Calculated properties

r2SCAN meta-GGA run on Cs3CuAgI (P4/mmm, #123), (1,1) superlattice finished: crystallographic density D_x = 4.278 g cm⁻³, nearest-neighbor distance averaged over all atoms = 3.593 Å, unit-cell edge length a = 6.487 Å, cell parameter along the c axis = 12.86 Å, average nearest-neighbor distance for copper atoms = 2.483 Å, average nearest-neighbor distance for silver atoms = 3.764 Å
DFT (PBEsol) run on Ba2CrWNi2As4 (C222, #21), (2,2) superlattice finished: crystallographic density D_x = 7.555 g cm⁻³, nearest-neighbor distance averaged over all atoms = 2.595 Å, unit-cell edge length a = 5.575 Å, cell parameter along the b axis = 13.12 Å, cell parameter along the c axis = 11.15 Å, mean interatomic distance between chromium and its 4 nearest neighbouring atoms = 2.395 Å
HSE06 hybrid DFT run on Cs2PdBi2 (Cmcm, #63) finished: crystallographic density D_x = 6.185 g cm⁻³, nearest-neighbor distance averaged over all atoms = 3.142 Å, unit-cell edge length a = 7.884 Å, cell parameter along the b axis = 15.29 Å, cell parameter along the c axis = 7.039 Å, mean interatomic distance between bismuth and its 3 nearest neighbouring atoms = 2.814 Å
r2SCAN meta-GGA run on Sc6AsPS4 (Pmmm, #47), (1,1) superlattice finished: crystallographic density D_x = 3.778 g cm⁻³, nearest-neighbor distance averaged over all atoms = 2.626 Å, unit-cell edge length a = 3.739 Å, cell parameter along the b axis = 5.276 Å, cell parameter along the c axis = 11.23 Å, mean interatomic distance between arsenic and its 6 nearest neighbouring atoms = 2.652 Å
r2SCAN meta-GGA run on Cu2AuGaSe2S2 (P-42m), 2 + 2 superlattice finished: crystallographic density D_x = 6.207 g cm⁻³, nearest-neighbor distance averaged over all atoms = 2.337 Å, unit-cell edge length a = 5.516 Å, cell parameter along the c axis = 10.83 Å, mean interatomic distance between selenium and its 4 nearest neighbouring atoms = 2.437 Å, mean interatomic distance between sulfur and its 4 nearest neighbouring atoms = 2.318 Å
r2SCAN meta-GGA run on Rb2SrCaP2 (P-4m2, #115) finished: crystallographic density D_x = 2.835 g cm⁻³, nearest-neighbor distance averaged over all atoms = 3.114 Å, unit-cell edge length a = 5.207 Å, cell parameter along the c axis = 7.789 Å, mean interatomic distance between phosphorus and its 4 nearest neighbouring atoms = 2.975 Å
r2SCAN meta-GGA run on MnPtNi2 (I-4m2, #119) (remark: not the ground state) finished: crystallographic density D_x = 12.00 g cm⁻³, nearest-neighbor distance averaged over all atoms = 2.616 Å, unit-cell edge length a = 3.716 Å, cell parameter along the c axis = 7.365 Å, mean interatomic distance between manganese and its 12 nearest neighbouring atoms = 2.620 Å
DFT (PBEsol) run on BaEuZn4Si3Ge (Amm2, #38), (1,1) superlattice finished: crystallographic density D_x = 6.192 g cm⁻³, nearest-neighbor distance averaged over all atoms = 2.626 Å, unit-cell edge length a = 6.133 Å, cell parameter along the b axis = 6.126 Å, cell parameter along the c axis = 10.10 Å, mean interatomic distance between europium and its 16 nearest neighbouring atoms = 3.300 Å
r2SCAN meta-GGA run on ZrTiPt2Si4 (C2/m, #12), (2,2) superlattice finished: crystallographic density D_x = 8.359 g cm⁻³, nearest-neighbor distance averaged over all atoms = 2.448 Å, unit-cell edge length a = 17.98 Å, cell parameter along the b axis = 3.674 Å, cell parameter along the c axis = 7.719 Å, cell angle beta (conventional cell) = 90.01 °
r2SCAN meta-GGA run on In2Cu5Ir5 (P2/c, #13), (2,2) superlattice finished: crystallographic density D_x = 14.37 g cm⁻³, nearest-neighbor distance averaged over all atoms = 2.588 Å, unit-cell edge length a = 13.21 Å, cell parameter along the b axis = 5.490 Å, cell parameter along the c axis = 4.807 Å, cell angle beta (conventional cell) = 90.10 °
r2SCAN meta-GGA run on IrGaSi (P2/c, #13), (2,2) superlattice finished: crystallographic density D_x = 10.42 g cm⁻³, nearest-neighbor distance averaged over all atoms = 2.433 Å, unit-cell edge length a = 7.033 Å, cell parameter along the b axis = 6.933 Å, cell parameter along the c axis = 8.390 Å, cell angle beta (conventional cell) = 115.3 °
r2SCAN meta-GGA run on Ir3Rh3Sn2 (R-3m), 2 + 2 superlattice finished: crystallographic density D_x = 15.17 g cm⁻³, nearest-neighbor distance averaged over all atoms = 2.767 Å, unit-cell edge length a = 5.581 Å, cell parameter along the c axis = 27.34 Å, mean interatomic distance between rhodium and its 12 nearest neighbouring atoms = 2.790 Å, mean interatomic distance between iridium and its 12 nearest neighbouring atoms = 2.791 Å
r2SCAN meta-GGA run on Pt4CuAuIn2 (P4/nmm, #129), (2,2) superlattice finished: crystallographic density D_x = 16.31 g cm⁻³, nearest-neighbor distance averaged over all atoms = 2.788 Å, unit-cell edge length a = 4.114 Å, cell parameter along the c axis = 15.29 Å, mean interatomic distance between copper and its 12 nearest neighbouring atoms = 2.807 Å, mean interatomic distance between gold and its 12 nearest neighbouring atoms = 2.877 Å
r2SCAN meta-GGA run on TiVN2 (P-3m1), 3 + 3 superlattice finished: crystallographic density D_x = 5.796 g cm⁻³, nearest-neighbor distance averaged over all atoms = 2.082 Å, unit-cell edge length a = 2.955 Å, cell parameter along the c axis = 14.42 Å, mean interatomic distance between titanium and its 6 nearest neighbouring atoms = 2.104 Å, mean interatomic distance between vanadium and its 6 nearest neighbouring atoms = 2.069 Å
r2SCAN meta-GGA run on Ta2CoAgCu4 (P2_1/m, #11), (2,2) superlattice finished: crystallographic density D_x = 12.00 g cm⁻³, nearest-neighbor distance averaged over all atoms = 2.539 Å, unit-cell edge length a = 4.603 Å, cell parameter along the b axis = 4.347 Å, cell parameter along the c axis = 10.83 Å, cell angle beta (conventional cell) = 91.10 °
r2SCAN meta-GGA run on CdHgS2 (P4/mmm, #123), (1,1) superlattice finished: crystallographic density D_x = 7.539 g cm⁻³, nearest-neighbor distance averaged over all atoms = 2.748 Å, unit-cell edge length a = 3.887 Å, cell parameter along the c axis = 5.499 Å, mean interatomic distance between cadmium and its 6 nearest neighbouring atoms = 2.749 Å, mean interatomic distance between mercury and its 6 nearest neighbouring atoms = 2.749 Å
r2SCAN meta-GGA run on NiPtAu2Ag4 (Pc, #7), (2,2) superlattice finished: crystallographic density D_x = 13.80 g cm⁻³, nearest-neighbor distance averaged over all atoms = 2.770 Å, unit-cell edge length a = 9.470 Å, cell parameter along the b axis = 5.638 Å, cell parameter along the c axis = 4.931 Å, cell angle beta (conventional cell) = 99.59 °
HSE06 hybrid DFT run on CdHgC2N4 (R-3m, #166), (1,1) superlattice finished: crystallographic density D_x = 5.942 g cm⁻³, nearest-neighbor distance averaged over all atoms = 1.520 Å, unit-cell edge length a = 3.623 Å, cell parameter along the c axis = 28.99 Å, mean interatomic distance between cadmium and its 6 nearest neighbouring atoms = 2.396 Å, mean interatomic distance between mercury and its 6 nearest neighbouring atoms = 2.419 Å
HSE06 hybrid DFT run on In3Ga3P4As2 (C222, #21), (1,1) superlattice finished: crystallographic density D_x = 4.824 g cm⁻³, nearest-neighbor distance averaged over all atoms = 2.448 Å, unit-cell edge length a = 5.728 Å, cell parameter along the b axis = 17.21 Å, cell parameter along the c axis = 5.779 Å, mean interatomic distance between indium and its 4 nearest neighbouring atoms = 2.558 Å
HSE06 hybrid DFT run on K2ScInO4 (P-6m2, #187), (2,2) superlattice finished: crystallographic density D_x = 4.431 g cm⁻³, nearest-neighbor distance averaged over all atoms = 2.318 Å, unit-cell edge length a = 3.263 Å, cell parameter along the c axis = 24.54 Å, mean interatomic distance between indium and its 6 nearest neighbouring atoms = 2.206 Å, mean interatomic distance between scandium and its 6 nearest neighbouring atoms = 2.168 Å
HSE06 hybrid DFT run on Ca2ZnCdP2 (P2/m, #10), (2,2) superlattice finished: crystallographic density D_x = 3.854 g cm⁻³, nearest-neighbor distance averaged over all atoms = 2.670 Å, unit-cell edge length a = 6.806 Å, cell parameter along the b axis = 4.138 Å, cell parameter along the c axis = 9.979 Å, cell angle beta (conventional cell) = 101.2 °
HSE06 hybrid DFT run on fluorite-type SnO2 (Fm-3m) finished: crystallographic density D_x = 7.782 g cm⁻³, nearest-neighbor distance averaged over all atoms = 2.186 Å, unit-cell edge length a = 5.048 Å, mean interatomic distance between tin and its 8 nearest neighbouring atoms = 2.186 Å [lab value: SnO2 (cassiterite, P42/mnm): density = 6.95 g/cm³ (single crystal)]
r2SCAN meta-GGA run on BaPbTi2S6 (P4/mmm, #123), (2,2) superlattice finished: crystallographic density D_x = 4.775 g cm⁻³, nearest-neighbor distance averaged over all atoms = 2.570 Å, unit-cell edge length a = 4.793 Å, cell parameter along the c axis = 19.15 Å, mean interatomic distance between barium and its 12 nearest neighbouring atoms = 3.410 Å, mean interatomic distance between lead and its 12 nearest neighbouring atoms = 3.370 Å
r2SCAN meta-GGA run on Sr2AlInSn3 (Cm, #8), (1,1) superlattice finished: crystallographic density D_x = 5.435 g cm⁻³, nearest-neighbor distance averaged over all atoms = 3.073 Å, unit-cell edge length a = 12.12 Å, cell parameter along the b axis = 4.538 Å, cell parameter along the c axis = 7.832 Å, cell angle beta (conventional cell) = 107.4 °
r2SCAN meta-GGA run on InBiTeSe (R-3m, #166), (2,2) superlattice finished: crystallographic density D_x = 7.084 g cm⁻³, nearest-neighbor distance averaged over all atoms = 3.101 Å, unit-cell edge length a = 4.418 Å, cell parameter along the c axis = 44.13 Å, mean interatomic distance between tellurium and its 6 nearest neighbouring atoms = 3.216 Å, mean interatomic distance between selenium and its 6 nearest neighbouring atoms = 3.078 Å
DFT (PBEsol) run on TiMnCo4Sn2 (P4/mmm, #123), (1,1) superlattice finished: crystallographic density D_x = 9.040 g cm⁻³, nearest-neighbor distance averaged over all atoms = 2.580 Å, unit-cell edge length a = 4.223 Å, cell parameter along the c axis = 5.934 Å, mean interatomic distance between manganese and its 8 nearest neighbouring atoms = 2.581 Å, mean interatomic distance between titanium and its 8 nearest neighbouring atoms = 2.579 Å
r2SCAN meta-GGA run on SrLiP (P-6m2, #187) finished: crystallographic density D_x = 3.088 g cm⁻³, nearest-neighbor distance averaged over all atoms = 2.735 Å, unit-cell edge length a = 4.283 Å, cell parameter along the c axis = 4.249 Å, mean interatomic distance between lithium and its 3 nearest neighbouring atoms = 2.473 Å
HSE06 hybrid DFT run on Ga2In2PAs3 (Pmm2, #25) finished: crystallographic density D_x = 5.185 g cm⁻³, nearest-neighbor distance averaged over all atoms = 2.485 Å, unit-cell edge length a = 4.118 Å, cell parameter along the b axis = 8.262 Å, cell parameter along the c axis = 5.881 Å, mean interatomic distance between indium and its 4 nearest neighbouring atoms = 2.600 Å
r2SCAN meta-GGA run on Ba2Mg4Au2ZnCd (P4mm, #99), (1,1) superlattice finished: crystallographic density D_x = 5.937 g cm⁻³, nearest-neighbor distance averaged over all atoms = 2.953 Å, unit-cell edge length a = 4.587 Å, cell parameter along the c axis = 12.55 Å, mean interatomic distance between zinc and its 5 nearest neighbouring atoms = 2.850 Å, mean interatomic distance between cadmium and its 5 nearest neighbouring atoms = 2.969 Å
HSE06 hybrid DFT run on Cs2Al2BiAsH2 (P3m1, #156), (2,2) superlattice finished: crystallographic density D_x = 4.564 g cm⁻³, nearest-neighbor distance averaged over all atoms = 2.194 Å, unit-cell edge length a = 4.354 Å, cell parameter along the c axis = 26.84 Å, mean interatomic distance between bismuth and its 3 nearest neighbouring atoms = 2.705 Å, mean interatomic distance between arsenic and its 3 nearest neighbouring atoms = 2.600 Å
r2SCAN meta-GGA run on HfPdNiZn (F-43m, #216) finished: crystallographic density D_x = 11.44 g cm⁻³, nearest-neighbor distance averaged over all atoms = 2.681 Å, unit-cell edge length a = 6.192 Å, mean interatomic distance between zinc and its 8 nearest neighbouring atoms = 2.681 Å
r2SCAN meta-GGA run on Hf2Nb2C2SeS (P-6m2), 1 + 1 superlattice finished: crystallographic density D_x = 9.538 g cm⁻³, nearest-neighbor distance averaged over all atoms = 2.361 Å, unit-cell edge length a = 3.383 Å, cell parameter along the c axis = 11.91 Å, mean interatomic distance between sulfur and its 6 nearest neighbouring atoms = 2.670 Å, mean interatomic distance between selenium and its 6 nearest neighbouring atoms = 2.719 Å